First-principles data

| Crystal | Symmetry | Case | Functional | Result | lab value |
|---|---|---|---|---|---|
| Zr₂PdH₂ | I4/mmm | - | r2SCAN | interband ε2 (3 eV) 8.1; interband ε2 (5 eV) 10 | - |
| Na₈SnSb₄ | Fd3̄m | 121Sb Mössbauer resonance | r2SCAN+rVV10 | isomer shift against InSb (Sb) 0.66 mm/s; quadrupole coupling (Sb) -14.46 mm/s; field gradient Vzz (Sb) 33.0 ×10²¹ V/m²; field gradient's asymmetry (Sb) 0.00 | - |
| Ba₂La₂MnW₂O₁₂ | R3̄m | - | r2SCAN+U | quadrupole coupling size (La) 57.0 MHz; highest NQR line (La) 12.2 MHz; field gradient Vzz (Mn) 2.98 ×10²¹ V/m²; field gradient's asymmetry (Mn) 0.01; quadrupole coupling size (Mn) 23.8 MHz; highest NQR line (Mn) 7.13 MHz | - |
| SrNi4Bi12 | Im-3 | - | r2SCAN+rVV10 | formation energy -0.12 eV/atom | - |
| ordered Hf₀.₅Ti₀.₅O₂ | Cmmm | - | HSE06 | calculated band gap 3.74 eV | Hf0.5Ti0.5O2 (orthorhombic, Pbcn): optical gap = 3.42 eV (film, as deposited, indirect allowed transition, XPS Hf:Ti 0.48:0.52, optical absorption) |
| BaNiRh2 | R-3m | - | HSE06 | calculated band gap 0.00 eV | - |
| ScMn₃Rh₃P₄ | P6̄m2 | - | r2SCAN | volume 13.9 Å³/atom | - |
| Li₄Y₃ScS₈ | R3̄m | - | r2SCAN | field gradient Vzz (Y) 1.49 ×10²¹ V/m²; field gradient's asymmetry (Y) 0.08; field gradient Vzz (Sc) 0.055 ×10²¹ V/m²; field gradient's asymmetry (Sc) 0.00; quadrupole coupling size (Sc) 0.294 MHz; highest NQR line (Sc) 0.063 MHz | - |
| HfNi4Ir | F-43m | - | r2SCAN | permittivity at 633 nm (ε1) -3.9; permittivity at 633 nm (ε2) 24 | - |
| BaTa₂Nb₂O₆ | P4/mmm | - | r2SCAN | bulk modulus 217 GPa | - |
| Nb₃VC₂P₂ | P3m1 | - | r2SCAN | shear modulus 149 GPa; Young's modulus 368 GPa; Poisson ratio 0.24; density 6.63 g/cm³; hydrostatic bulk modulus 231 GPa; universal anisotropy index 0.33 | - |
| TaRhPd2 | P4/mmm | - | r2SCAN | mean Bader charge (Ta) 1.58 e; mean Bader charge (Rh) -0.58 e; mean Bader charge (Pd) -0.50 e | - |